Simulation summary

[VASP (PBE)] 1 µm of Ga2AsP, doped to 1e15 cm⁻³: breakdown voltage V_B = 35.6 V, log10 of the tunneling current density at breakdown = -9.01 A/cm², impact ionisation threshold for electrons = 2.55 eV, drift velocity of electrons at breakdown = 0.625 10⁷ cm/s, electric field F at α_h = 10⁴ cm⁻¹ = 0.343 MV/cm
[VASP (PBE)] 1.04-micron-thick AlAs with 5E15/cm³ doping: breakdown voltage V_B = 43.0 V, impact ionisation threshold for electrons = 2.98 eV, drift velocity of electrons at breakdown = 0.715 10⁷ cm/s